According to r2SCAN + spin-orbit coupling, electrons in Sn$_2$MgO$_3$ (Pnma, no. 62) has a Seebeck coefficient α for a doping density of 1e+18/cm³ at 300 K of -441 μV K⁻¹, a Seebeck coefficient α for a doping density of 1e+19/cm³ at 300 K of -248 μV K⁻¹, a Seebeck coefficient α for a doping density of 1e+20/cm³ at 300 K of -91 μV K⁻¹ and a Seebeck coefficient α for a doping density of 1e+21/cm³ at 300 K of -45 μV K⁻¹.

According to HSE06 + spin-orbit coupling, electrons in GeSb$_2$Se$_4$ (R3m, no. 160) has a Seebeck coefficient α for a doping density of 1e+18/cm³ at 300 K of -86 μV K⁻¹, a Seebeck coefficient α for a doping density of 1e+19/cm³ at 300 K of -106 μV K⁻¹ and a Seebeck coefficient α for a doping density of 1e+20/cm³ at 300 K of -61 μV K⁻¹.

According to r2SCAN + spin-orbit coupling, electrons in TaAg$_3$Te$_4$ (P$\bar{4}$3m, no. 215) (remark: The undoped crystal's own electrons and holes change the coefficient by 10 μV/K or more up to 10¹⁸ per cm³ at 900 K, and the second set's often at heavier doping and lower temperature too. Those values hang on the gap, and on giving electrons and holes the same relaxation time. r2SCAN usually makes a gap too narrow. HSE06 gives these bands a gap of 1.75 eV) has a Seebeck coefficient α for a doping density of 1e+18/cm³ at 300 K of -618 μV K⁻¹, a Seebeck coefficient α for a doping density of 1e+19/cm³ at 300 K of -420 μV K⁻¹, a Seebeck coefficient α for a doping density of 1e+20/cm³ at 300 K of -227 μV K⁻¹ and a Seebeck coefficient α for a doping density of 1e+21/cm³ at 300 K of -65 μV K⁻¹.

According to r2SCAN + spin-orbit coupling, holes in Y2SnSe4 (C2/m) (remark: The undoped crystal's own electrons and holes change the coefficient by 10 μV/K or more up to 10¹⁸ per cm³ at 900 K, and the second set's often at heavier doping and lower temperature too. Those values hang on the gap, and on giving electrons and holes the same relaxation time. r2SCAN usually makes a gap too narrow. HSE06 gives these bands a gap of 1.20 eV) has a Seebeck coefficient α for a doping density of 1e+18/cm³ at 300 K of 435 μV K⁻¹, a Seebeck coefficient α for a doping density of 1e+19/cm³ at 300 K of 242 μV K⁻¹, a Seebeck coefficient α for a doping density of 1e+20/cm³ at 300 K of 87 μV K⁻¹ and a Seebeck coefficient α for a doping density of 1e+21/cm³ at 300 K of 26 μV K⁻¹.

At the r2SCAN + spin-orbit coupling level, holes in kuksite (Pb$_3$Zn$_3$TeO$_{14}$P$_2$) (remark: The holes are so heavy that they may hop rather than move in bands, which the calculation assumes) shows a Seebeck coefficient α for a doping density of 1e+18/cm³ at 300 K of 734 μV K⁻¹, a Seebeck coefficient α for a doping density of 1e+19/cm³ at 300 K of 535 μV K⁻¹, a Seebeck coefficient α for a doping density of 1e+20/cm³ at 300 K of 338 μV K⁻¹ and a Seebeck coefficient α for a doping density of 1e+21/cm³ at 300 K of 145 μV K⁻¹.

At the HSE06 + spin-orbit coupling level, holes in ZrCa$_2$O$_4$ (Pbam, no. 55) shows a Seebeck coefficient α for a doping density of 1e+18/cm³ at 300 K of 700 μV K⁻¹, a Seebeck coefficient α for a doping density of 1e+19/cm³ at 300 K of 502 μV K⁻¹, a Seebeck coefficient α for a doping density of 1e+20/cm³ at 300 K of 306 μV K⁻¹ and a Seebeck coefficient α for a doping density of 1e+21/cm³ at 300 K of 125 μV K⁻¹.

At the HSE06 + spin-orbit coupling level, electrons in BaPt2S4 (P21/m) shows a Seebeck coefficient α for a doping density of 1e+18/cm³ at 300 K of -557 μV K⁻¹, a Seebeck coefficient α for a doping density of 1e+19/cm³ at 300 K of -359 μV K⁻¹, a Seebeck coefficient α for a doping density of 1e+20/cm³ at 300 K of -166 μV K⁻¹ and a Seebeck coefficient α for a doping density of 1e+21/cm³ at 300 K of -31 μV K⁻¹.

At the r2SCAN + spin-orbit coupling level, holes in C8H6CdCl2N4 (Cmcm) shows a Seebeck coefficient α for a doping density of 1e+18/cm³ at 300 K of 689 μV K⁻¹, a Seebeck coefficient α for a doping density of 1e+19/cm³ at 300 K of 490 μV K⁻¹, a Seebeck coefficient α for a doping density of 1e+20/cm³ at 300 K of 293 μV K⁻¹ and a Seebeck coefficient α for a doping density of 1e+21/cm³ at 300 K of 99 μV K⁻¹.

According to r2SCAN + spin-orbit coupling, electrons in AlNaP$_2$O$_7$ (P2$_1$/c, no. 14) has a Seebeck coefficient α for a doping density of 1e+18/cm³ at 300 K of -405 μV K⁻¹, a Seebeck coefficient α for a doping density of 1e+19/cm³ at 300 K of -214 μV K⁻¹ and a Seebeck coefficient α for a doping density of 1e+20/cm³ at 300 K of -69 μV K⁻¹.

According to HSE06 + spin-orbit coupling, electrons in Nb$_3$LiO$_8$ (P2$_1$/c, no. 14) has a Seebeck coefficient α for a doping density of 1e+18/cm³ at 300 K of -681 μV K⁻¹, a Seebeck coefficient α for a doping density of 1e+19/cm³ at 300 K of -482 μV K⁻¹, a Seebeck coefficient α for a doping density of 1e+20/cm³ at 300 K of -287 μV K⁻¹ and a Seebeck coefficient α for a doping density of 1e+21/cm³ at 300 K of -108 μV K⁻¹.

At the r2SCAN + spin-orbit coupling level, electrons in Ta$_2$La$_2$O$_7$F$_2$ (C2/m, no. 12) shows a Seebeck coefficient α for a doping density of 1e+18/cm³ at 300 K of -675 μV K⁻¹, a Seebeck coefficient α for a doping density of 1e+19/cm³ at 300 K of -477 μV K⁻¹, a Seebeck coefficient α for a doping density of 1e+20/cm³ at 300 K of -286 μV K⁻¹ and a Seebeck coefficient α for a doping density of 1e+21/cm³ at 300 K of -113 μV K⁻¹.

According to r2SCAN + spin-orbit coupling, electrons in La3InO6 (Cmc21) has a Seebeck coefficient α for a doping density of 1e+18/cm³ at 300 K of -422 μV K⁻¹, a Seebeck coefficient α for a doping density of 1e+19/cm³ at 300 K of -230 μV K⁻¹, a Seebeck coefficient α for a doping density of 1e+20/cm³ at 300 K of -79 μV K⁻¹ and a Seebeck coefficient α for a doping density of 1e+21/cm³ at 300 K of -17 μV K⁻¹.

At the r2SCAN + spin-orbit coupling level, electrons in AuK$_2$P (Cmcm, no. 63) (remark: The undoped crystal's own electrons and holes change the coefficient by 10 μV/K or more up to 10¹⁸ per cm³ at 900 K, and the second set's often at heavier doping and lower temperature too. Those values hang on the gap, and on giving electrons and holes the same relaxation time. r2SCAN usually makes a gap too narrow. HSE06 gives these bands a gap of 1.41 eV) shows a Seebeck coefficient α for a doping density of 1e+18/cm³ at 300 K of -384 μV K⁻¹, a Seebeck coefficient α for a doping density of 1e+19/cm³ at 300 K of -196 μV K⁻¹, a Seebeck coefficient α for a doping density of 1e+20/cm³ at 300 K of -64 μV K⁻¹ and a Seebeck coefficient α for a doping density of 1e+21/cm³ at 300 K of -35 μV K⁻¹.

According to r2SCAN + spin-orbit coupling, holes in TaBa$_3$NaO$_6$ (R$\bar{3}$c, no. 167) (remark: The holes are so heavy that they may hop rather than move in bands, which the calculation assumes) has a Seebeck coefficient α for a doping density of 1e+18/cm³ at 300 K of 762 μV K⁻¹, a Seebeck coefficient α for a doping density of 1e+19/cm³ at 300 K of 564 μV K⁻¹, a Seebeck coefficient α for a doping density of 1e+20/cm³ at 300 K of 365 μV K⁻¹ and a Seebeck coefficient α for a doping density of 1e+21/cm³ at 300 K of 168 μV K⁻¹.

At the HSE06 + spin-orbit coupling level, electrons in delta′-SrSiO$_3$ (P2$_1$/c, no. 14) shows a Seebeck coefficient α for a doping density of 1e+18/cm³ at 300 K of -385 μV K⁻¹, a Seebeck coefficient α for a doping density of 1e+19/cm³ at 300 K of -196 μV K⁻¹ and a Seebeck coefficient α for a doping density of 1e+20/cm³ at 300 K of -60 μV K⁻¹.

According to r2SCAN + spin-orbit coupling, electrons in Bi$_2$BaF$_{12}$ (P$\bar{1}$, no. 2) has a Seebeck coefficient α for a doping density of 1e+18/cm³ at 300 K of -488 μV K⁻¹, a Seebeck coefficient α for a doping density of 1e+19/cm³ at 300 K of -293 μV K⁻¹, a Seebeck coefficient α for a doping density of 1e+20/cm³ at 300 K of -121 μV K⁻¹ and a Seebeck coefficient α for a doping density of 1e+21/cm³ at 300 K of -25 μV K⁻¹.

According to r2SCAN + spin-orbit coupling, electrons in SnS (P$\bar{1}$, no. 2) (remark: The undoped crystal's own electrons and holes change the coefficient by 10 μV/K or more up to 10¹⁸ per cm³ at 900 K, and the second set's often at heavier doping and lower temperature too. Those values hang on the gap, and on giving electrons and holes the same relaxation time. r2SCAN usually makes a gap too narrow. HSE06 gives these bands a gap of 0.99 eV) has a Seebeck coefficient α for a doping density of 1e+18/cm³ at 300 K of -367 μV K⁻¹, a Seebeck coefficient α for a doping density of 1e+19/cm³ at 300 K of -180 μV K⁻¹ and a Seebeck coefficient α for a doping density of 1e+20/cm³ at 300 K of -52 μV K⁻¹.

According to r2SCAN + spin-orbit coupling, holes in Ag$_2$SiS$_3$ (Cc, no. 9) has a Seebeck coefficient α for a doping density of 1e+18/cm³ at 300 K of 704 μV K⁻¹, a Seebeck coefficient α for a doping density of 1e+19/cm³ at 300 K of 506 μV K⁻¹, a Seebeck coefficient α for a doping density of 1e+20/cm³ at 300 K of 312 μV K⁻¹ and a Seebeck coefficient α for a doping density of 1e+21/cm³ at 300 K of 136 μV K⁻¹.

According to r2SCAN + spin-orbit coupling, electrons in rock-salt DyAs (remark: The undoped crystal's own electrons and holes change the coefficient by 10 μV/K or more up to 10²⁰ per cm³ at 300 K, up to 10²¹ at 600 K and up to 10²¹ at 900 K, and the second set's often at heavier doping and lower temperature too. Those values hang on the overlap, and on giving electrons and holes the same relaxation time. r2SCAN can close a real gap. In the DFT code and without spin-orbit coupling, HSE06 gives these bands no gap) has a Seebeck coefficient α for a doping density of 1e+18/cm³ at 300 K of -7 μV K⁻¹, a Seebeck coefficient α for a doping density of 1e+19/cm³ at 300 K of -7 μV K⁻¹, a Seebeck coefficient α for a doping density of 1e+20/cm³ at 300 K of -9 μV K⁻¹ and a Seebeck coefficient α for a doping density of 1e+21/cm³ at 300 K of -12 μV K⁻¹.

At the r2SCAN + spin-orbit coupling level, electrons in BeZnSi2As4 (I-4) shows a Seebeck coefficient α for a doping density of 1e+18/cm³ at 300 K of -500 μV K⁻¹, a Seebeck coefficient α for a doping density of 1e+19/cm³ at 300 K of -305 μV K⁻¹, a Seebeck coefficient α for a doping density of 1e+20/cm³ at 300 K of -131 μV K⁻¹ and a Seebeck coefficient α for a doping density of 1e+21/cm³ at 300 K of -39 μV K⁻¹.

At the r2SCAN + spin-orbit coupling level, electrons in Ag2GeO3 (Cmc21) (remark: The undoped crystal's own electrons and holes change the coefficient by 10 μV/K or more up to 10¹⁸ per cm³ at 300 K, up to 10¹⁹ at 600 K and up to 10¹⁹ at 900 K, and the second set's often at heavier doping and lower temperature too. Those values hang on the gap, and on giving electrons and holes the same relaxation time. r2SCAN usually makes a gap too narrow. HSE06 gives these bands a gap of 1.18 eV) shows a Seebeck coefficient α for a doping density of 1e+18/cm³ at 300 K of -342 μV K⁻¹, a Seebeck coefficient α for a doping density of 1e+19/cm³ at 300 K of -173 μV K⁻¹ and a Seebeck coefficient α for a doping density of 1e+20/cm³ at 300 K of -52 μV K⁻¹.

According to HSE06 + spin-orbit coupling, holes in Mg3Te2Se (Cc) has a Seebeck coefficient α for a doping density of 1e+18/cm³ at 300 K of 538 μV K⁻¹, a Seebeck coefficient α for a doping density of 1e+19/cm³ at 300 K of 344 μV K⁻¹, a Seebeck coefficient α for a doping density of 1e+20/cm³ at 300 K of 180 μV K⁻¹ and a Seebeck coefficient α for a doping density of 1e+21/cm³ at 300 K of 68 μV K⁻¹.

According to HSE06 + spin-orbit coupling, holes in CdK$_4$Br$_6$ (R$\bar{3}$c, no. 167) (remark: The holes are so heavy that they may hop rather than move in bands, which the calculation assumes) has a Seebeck coefficient α for a doping density of 1e+18/cm³ at 300 K of 723 μV K⁻¹, a Seebeck coefficient α for a doping density of 1e+19/cm³ at 300 K of 525 μV K⁻¹, a Seebeck coefficient α for a doping density of 1e+20/cm³ at 300 K of 327 μV K⁻¹ and a Seebeck coefficient α for a doping density of 1e+21/cm³ at 300 K of 137 μV K⁻¹.

At the HSE06 + spin-orbit coupling level, holes in TaInO$_4$ (C2/m, no. 12) shows a Seebeck coefficient α for a doping density of 1e+18/cm³ at 300 K of 700 μV K⁻¹, a Seebeck coefficient α for a doping density of 1e+19/cm³ at 300 K of 502 μV K⁻¹, a Seebeck coefficient α for a doping density of 1e+20/cm³ at 300 K of 304 μV K⁻¹ and a Seebeck coefficient α for a doping density of 1e+21/cm³ at 300 K of 116 μV K⁻¹.